{"formula": "oxygen interstitial (O_i) in amorphous Ga-Zn oxide with Ga:Zn = 1:2", "case": "where the defect of charge 0 is a peroxide species, first O coordinated to Ga at 1.89 Å and Zn at 1.98 Å, second to Zn at 1.96 and 1.98 Å, EF at the bottom of the conduction band, with respect to 1/2 O2", "xc": "r2SCAN meta-GGA", "remark": "a learned potential made the glass; not checked against measurements, and a related check on crystals missed; a single hole may be bound too weakly; one site in one model", "defect formation energy, q = -1 [eV]": -0.60}
{"formula": "near-interfacial V_Si center in a Si4O5N2-on-Si(001) stack", "case": "0.6 Å into the Si from interface 2, at a site bonded to 2 O + 2 Si, Fermi level at the VBM of Si, against Si", "xc": "r2SCAN meta-GGA", "remark": "one site in one model; the defect moves or rebonds away from this site; includes a wider rearrangement of the stack; probably a metastable form; not checked against measurements", "formation energy (q = -1) [eV]": 4.24}
{"formula": "CH2NC adsorbed on Mo(111)", "xc": "optB88-vdW//rev-vdW-DF2", "remark": "the same calculation in rev-vdW-DF2 missed its lab check", "formation energy E_f with respect to gaseous CH4, NH3 and H2 [eV]": 1.96}
{"formula": "RhI adsorbed on Rh(111)", "xc": "r2SCAN+rVV10//rev-vdW-DF2", "remark": "the same calculation in rev-vdW-DF2 missed its lab check; the slab's lower magnetic state isn't used", "formation energy w.r.t. Rh(s) + HI(g) + H2(g) [eV]": -0.94}
{"formula": "CH2CHC* on Al-terminated θ-CuAl2(001)", "xc": "RPBE//rev-vdW-DF2", "remark": "the same calculation in rev-vdW-DF2 missed its lab check", "E_form using CH4 gas and H2 gas as references [eV]": 3.81}
{"formula": "F interstitial defect in a low-density amorphous InGaZnO4 network (5.53 g cm⁻³)", "case": "site-averaged, EF at the CBM, relative to ½F2", "xc": "HISS", "remark": "a learned potential made the glass; not checked against measurements", "defect formation energy, q = -1 [eV]": -4.00}
{"formula": "interstitial F in amorphous In-Ga oxide (In:Ga = 3:1)", "case": "at a site where it rests at charge -1 as a fluoride ion, with F bonded to In at 2.25 Å, In at 2.36 Å, In at 2.37 Å, Fermi level at the conduction band minimum, against ½F2", "xc": "DD-PBE0", "remark": "a learned potential made the glass; not checked against measurements; one site in one model", "defect formation energy, q = -1 [eV]": -3.07}
{"formula": "substitutional F at the O site in a-InGaZnO with In:Ga:Zn = 1:1:4", "case": "EF = EC, relative to ½F2 and ½O2, O site with Zn neighbors at 1.94, 1.99, 2.01 and 2.02 Å in the pristine host", "xc": "HSE06 hybrid DFT", "remark": "a learned potential made the glass; not checked against measurements; one site in one model; may include the glass's own relaxation", "defect formation energy, q = +1 [eV]": -0.81}
{"formula": "missing O atom near the interface of amorphous HfO2 with amorphous InGaZn4O7", "case": "5.1 Å from interface 2 in a-InGaZn4O7, coordinated by 2 Ga and 2 Zn, EF at the a-InGaZn4O7 VBM, chemical potential referenced to O2 molecules", "xc": "HISS", "remark": "one site in one model; not checked against measurements", "formation energy (q = 0) [eV]": 4.55}
{"formula": "tmm adsorbed on Cu(111)", "case": "tmm: trimethylenemethane", "xc": "r2SCAN+rVV10//rev-vdW-DF2", "remark": "the same calculation in rev-vdW-DF2 missed its lab check", "E_form using CH4 gas and H2 gas as references [eV]": 4.17}
{"formula": "oxygen interstitial (O_i) in amorphous In-Zn oxide with In:Zn = 1:2", "case": "at a site where it rests at charge 0 as a peroxide ion, with O bonded to In at 2.18 Å, In at 2.23 Å, In at 2.32 Å, and O bonded to Zn at 2.02 Å, Zn at 2.05 Å, Zn at 2.27 Å, Fermi level at the conduction band minimum, against ½O2", "xc": "HISS", "remark": "a learned potential made the glass; not checked against measurements, and a related check on crystals missed; a single hole may be bound too weakly; one site in one model; includes a lasting rearrangement of the glass; a lower form of another sort isn't counted", "defect formation energy, q = -1 [eV]": 0.36}
{"formula": "SiH2F/Ir(111)", "xc": "optB88-vdW//rev-vdW-DF2", "remark": "the same calculation in rev-vdW-DF2 missed its lab check", "formation energy E_f with respect to gaseous HF, SiH4 and H2 [eV]": -2.41}
{"formula": "CH3N* on Si-terminated NiSi2(111)", "xc": "optB88-vdW//rev-vdW-DF2", "remark": "the same calculation in rev-vdW-DF2 missed its lab check", "formation energy E_f with respect to gaseous CH4, NH3 and H2 [eV]": 1.17}
{"formula": "CH3CCH3/W(110)", "xc": "r2SCAN+rVV10//rev-vdW-DF2", "remark": "the same calculation in rev-vdW-DF2 missed its lab check", "E_form using CH4 gas and H2 gas as references [eV]": 1.48}
{"formula": "CH3CH(CH)CH3 on the mixed aluminum/cobalt-terminated CoAl (110) surface", "xc": "RPBE//rev-vdW-DF2", "remark": "the same calculation in rev-vdW-DF2 missed its lab check; some starts fell apart, so it may be short-lived", "E_form using CH4 gas and H2 gas as references [eV]": 3.58}
{"formula": "CH3CHCHC adsorbed on the ScSi (010) face terminated by scandium and silicon (c axis shortest, b axis longest)", "xc": "rev-vdW-DF2", "remark": "this method missed its lab check; the program warned about an electronic state", "E_form using CH4 gas and H2 gas as references [eV]": 3.77}
{"formula": "cyclo[C(CC)CHCHC(CO)CHCH] adsorbed on Ru(10-11)", "xc": "rev-vdW-DF2", "remark": "this method missed its lab check", "formation energy E_f with respect to gaseous CH4, H2O and H2 [eV]": 7.76}
{"formula": "CNH adsorbed on Ni/Si-terminated NiSi(010) (axes b < a < c)", "xc": "rev-vdW-DF2", "remark": "this method missed its lab check", "formation energy E_f with respect to gaseous CH4, NH3 and H2 [eV]": 1.75}
{"formula": "extra H atom at an interstitial site near the amorphous Al2O3/amorphous SiO2 interface", "case": "depth of 1.5 Å in amorphous SiO2 from interface 2, 1 O neighbor(s) in charge state +1, 1 Al neighbor(s) in charge state -1, EF = E_VBM of a-Al2O3, referenced to molecular H2", "xc": "HSE06 hybrid DFT", "remark": "one site in one model; not checked against measurements", "formation energy (q = +1) [eV]": -3.34, "formation energy (q = -1) [eV]": 4.68}
{"formula": "interstitial O in amorphous In-Ga-Zn oxide (In:Ga:Zn = 4:1:1)", "case": "at a site where it rests at charge 0 as a peroxide ion, with O bonded to Ga at 1.89 Å, In at 2.26 Å, and O bonded to Zn at 1.98 Å, In at 2.21 Å, Ga at 2.21 Å, Fermi level at the conduction band minimum, against ½O2", "xc": "HSE06 hybrid DFT", "remark": "a learned potential made the glass; not checked against measurements, and a related check on crystals missed; one site in one model; includes a lasting rearrangement of the glass", "defect formation energy, q = -2 [eV]": -0.87}
{"formula": "CHNH2–TiSi2(131) adsorption system (Strukturbericht C54 substrate, Si/Ti termination, Miller indices in the a < b < c setting)", "xc": "RPBE//rev-vdW-DF2", "remark": "the same calculation in rev-vdW-DF2 missed its lab check", "formation energy E_f with respect to gaseous CH4, NH3 and H2 [eV]": 1.25}
{"formula": "CH2OH adsorbed on Ni-terminated δ-Ni2Si(100) (axes b < a < c)", "xc": "rev-vdW-DF2", "remark": "this method missed its lab check", "formation energy E_f with respect to gaseous CH4, H2O and H2 [eV]": 1.06}
{"formula": "PF2(ads) on Si-terminated MoSi2(112), tetragonal phase", "xc": "optB88-vdW//rev-vdW-DF2", "remark": "the same calculation in rev-vdW-DF2 missed its lab check", "formation energy E_f with respect to gaseous HF, PH3 and H2 [eV]": -1.44}
{"formula": "interstitial O in amorphous In-Ga-Zn oxide (In:Ga:Zn = 1:4:1)", "case": "at a site where it rests at charge 0 as a peroxide ion, with O bonded to Ga at 2.06 Å, In at 2.26 Å, Zn at 2.29 Å, and O bonded to Ga at 1.97 Å, In at 2.17 Å, Fermi level at the conduction band minimum, against ½O2", "xc": "DD-PBE0", "remark": "a learned potential made the glass; not checked against measurements, and a related check on crystals missed; a single hole may be bound too weakly; one site in one model", "defect formation energy, q = -1 [eV]": 0.26}